{"compound": "orthorhombic CuSi₂O₅", "space_group": "#36", "method": "r²SCAN+rVV10", "V/N [Å3/atom]": 13}
{"compound": "orthorhombic AgInTe", "space_group": "#62", "method": "r²SCAN+rVV10", "V/N [Å3/atom]": 27}